{"formula": "0.5 ML O(3-fold hollow)/Mo(110)-(2×1)", "case": "O atom (bonded to C, and to 2 Mo of the surface) of intact adsorbed MeCHO, at a coverage of 0.89/nm²", "xc": "r²SCAN ΔSCF on r²SCAN+rVV10 geometries", "binding energy E_b of the oxygen 1s level with respect to the Fermi energy after calibration to one experimental line [eV]": 531.12}
{"formula": "benzaldehyde adsorbed on amorphous SiO2 with 4.1 F per nm²", "case": "coverage 0.69 per nm², intact", "xc": "r²SCAN+rVV10", "remark": "not checked against measurements; one small patch, and a learned potential made the glass; the surface is metastable, as it has a lower form", "adsorption energy E_ads (negative = exothermic) [eV]": -0.82}
{"formula": "monoclinic HfO2", "sg": "P21/c", "case": "Mo on Hf's site, charge -2, spin 1, about C1 symmetry", "xc": "PBEsol on HSE06 geometries", "remark": "this charge is never the stable one", "integrated spin density summed over all Hf sites [electrons]": -0.03, "integrated spin density summed over all Mo sites [electrons]": 1.68, "integrated spin density summed over all O sites [electrons]": 0.35}
{"formula": "bare Ru(0001)", "case": "surface Ru atom (bonded to 9 Ru, and to N of the adsorbate; 0.1 Å above the adsorbate-free surface's top heavy atom) beside intact adsorbed Hf(NEtMe)4, coverage 0.63 per nm²", "xc": "r²SCAN+rVV10", "minimum Ru–Ru bond length [Å]": 2.65, "d_max(Ru–Ru) [Å]": 2.88, "substrate–adsorbate bond distance d(Ru–N) [Å]": 2.22}
{"formula": "Na in place of Li at the 180° domain wall on (11-20) in R3c LiNbO3", "case": "the Y wall, charge 0, defect at (0.25, 0.25, 0.25) of the non-polar parent's rhombohedral cell, one defect per 82 Å² of wall", "xc": "HSE06 on r²SCAN+rVV10 geometries", "remark": "not checked against measurements", "E_b to the domain wall (positive if attractive) [eV]": 0.018, "defect energy offset between the two domains, magnitude [eV]": 0.001}
{"formula": "amorphous InGaZnO4", "case": "O atom (bonded to 1 In, 1 Ga and 2 Zn; 3.60 Å from the defect) at an O vacancy (charge +2; the missing O was bonded to 1 Ga and 3 Zn; nearest metals Zn at 2.1 Å, Zn at 2.1 Å, Ga at 2.1 Å, Zn at 2.3 Å and Ga at 3.1 Å)", "xc": "r²SCAN", "remark": "such values missed their lab check; a learned potential made the glass", "¹⁷O QCC (C_Q) [MHz]": 2.99, "quadrupolar asymmetry": 0.40}
{"formula": "cubic InNi3N", "sg": "Pm-3m, cubic", "xc": "r²SCAN + Boltzmann transport with electron-phonon scattering", "remark": "this method missed its lab check", "phonon-limited electrical resistivity at 295 K [micro-ohm cm]": 25.3, "electron mean free path at 295 K, ρλ/ρ_ph [nm]": 8.08}
{"formula": "O-site N in amorphous In-Zn mixed oxide ([In]:[Zn] = 1:5)", "case": "at the oxygen position bound to zinc at 1.90, 1.91 and 1.92 Å and to indium at 2.30 Å before defect formation", "xc": "HSE06", "remark": "a learned potential made the glass; not checked against measurements, and a related check on crystals missed; a single hole may be bound too weakly; one site in one model; may include the glass's own relaxation", "E_CBM - E(1+/0) [eV]": 0.86, "E_CBM - E(0/1−) [eV]": 0.89, "E(1+/0) - E_VBM [eV]": 1.18, "E(0/1−) - E_VBM [eV]": 1.16}
{"formula": "gaseous OsI4", "case": "name: osmium tetraiodide", "xc": "PBE0-D3(BJ)//ωB97X-D3(BJ)", "remark": "not checked against measurements; the ion may have a lower form", "adiabatic ionization potential [eV]": 7.96}
{"formula": "hydroxylated α-Al2O3(0001), with 15.3 bridging OH per nm²", "case": "surface O atom (bonded to H and 2 Al, and to Si of the adsorbate; donating 2 H bonds to O; 0.1 Å above the adsorbate-free surface's top heavy atom) beside intact adsorbed SiF2, coverage 0.73 per nm²", "xc": "PBEsol ΔSCF on r²SCAN+rVV10 geometries", "remark": "its lab check passed, but had no case like this", "O 1s BE (vs. E_vac of the adsorbate-free surface, one-point calibration to experiment) [eV]": 536.66, "O 1s BE shift from the substrate signal [eV]": 2.32}
{"formula": "(Ca, Si)-codoped w-AlN with Ca on 25% and Si on 25% of cation sites", "case": "zero stress, one Al24Ca12Si12N48 special quasirandom structure (SQS), single-domain", "xc": "HSE06", "remark": "the same calculation in r2SCAN+rVV10 missed its lab check; functionals disagree widely", "piezoelectric strain coefficient d33 [pm/V]": 6.0, "clamped-film piezoelectric coefficient d33,f along c [pm/V]": 3.66}
{"formula": "wurtzite (B4) ZnO with a bare (10-10) surface", "case": "surface Zn atom (bonded to 3 O, and to N of the adsorbate; 0.2 Å above the adsorbate-free surface's top heavy atom) beside the adsorbed product of the step Hf(NMe2)3* → Hf(NMe2)2* + NMe2* (earlier: Hf(NMe2)4 dissociates at its bond to NMe2), at a coverage of 0.75/nm²", "xc": "r²SCAN ΔSCF on r²SCAN+rVV10 geometries", "remark": "its lab check passed, but had no case like this; its calibration, in a metal, may not carry over; the product may have lower forms", "Zn 2p3/2 BE (vs. E_vac of the adsorbate-free surface, one-point calibration to experiment) [eV]": 1026.94}